[r2SCAN] Li2IrSb (F-43m): volume = 15.1 Å³/atom